bare GaN(10-10), surface Ga atom (bonded to 3 N, and to Cl of the adsorbate; level with the adsorbate-free surface's top heavy atom; one of 2 alike) beside intact adsorbed ZrCl4, coverage 1.01 per nm² | HSE06 ΔSCF on r²SCAN+rVV10 geometries (remark: its lab check passed, but had no case like this; its calibration, in a metal, may not carry over) | Ga 2p3/2 binding energy (referenced to the vacuum level of the adsorbate-free surface, calibrated to one measured line) 1121.94 eV
pristine (010) facet of β-phase Ga$_{2}$O$_{3}$, surface Ga atom (bonded to 3 O, and to C of the adsorbate; 0.1 Å above the adsorbate-free surface's top heavy atom; one of 2 alike) beside reacted AlMe3 (split into C2H6Al (on Ga and O) and CH3 (on Ga)), adsorbate coverage of 0.73 per nm² | r²SCAN ΔSCF on r²SCAN+rVV10 geometries (remark: its lab check passed, but had no case like this; the surface is metastable, as it has a lower form; its calibration, in a metal, may not carry over; other products may be lower) | Ga 2p3/2 binding energy (referenced to the vacuum level of the adsorbate-free surface, calibrated to one measured line) 1122.86 eV